Calculated properties

Calculations on CdInPS (space group R3m) with HSE06+D3 yield a net magnetic moment μ of 0.0 μB/atom.